First-principles data

Ca2AgBiSe4 (P2/m) by r2SCAN shifted to the HSE06 gap + SOC → refractive index at long wavelengths 2.99, electronic permittivity 8.93, refractive index at 589 nm 3.38, birefringence at long wavelengths 0.185, birefringence at 589 nm 0.338, onset of direct absorption at 1 per μm 1.19 eV
C$_{10}$H$_{18}$Cu$_3$N$_4$O$_{16}$P$_4$ (#2) by r2SCAN+rVV10 shifted to the HSE06 gap → refractive index at long wavelengths 1.71, electronic permittivity 2.92, refractive index at 589 nm 1.73, birefringence at long wavelengths 0.154, birefringence at 589 nm 0.173, Abbe number 34